Zr4CBi4 [I4/mmm] by DFT (LDA) => cell volume per atom 31 Å^3/atom
ZnAuNiPd [P4₂22, tetragonal] by DFT-PBE (remark: doubtful: it includes the strain energy of another functional's geometry) => relative energy vs. F-43m ordering 7.929 meV/atom
Be₂KBO₃F₂ [R32, rhombohedral], -0.8% [11-20] uniaxial strain by mBJ => harmonic average of the effective mass of holes over crystal directions 3.661 mₑ
ordered Cd₀.₅Zn₀.₅Se [P3m1, trigonal], under biaxial strain of +1% in the (0001) plane, other dimensions fixed by DFT-PBE => E_strained − E_unstrained 1.604 meV/atom, direction-averaged in-plane stress σip (positive for tension) 1.072 GPa
cubic gallium mononitride, +0.8% [001] uniaxial strain by hybrid DFT (HSE06) => calculated minimum vertical band gap 2.754 eV [experiment: unstrained GaN (zinc-blende, F-43m): band gap = 3.27 eV (approximate value)]
SnGeSi2O8 [Cmmm], at 15 GPa by DFT-PBEsol => average electron effective mass 0.34 mₑ
ZrSSe [P3m1, trigonal] by LDA (VWN) => average electron effective mass 0.49 mₑ
In₂Zn₂CdO₆ [R3m, rhombohedral] by DFT (r2SCAN) => average electron effective mass 0.16 mₑ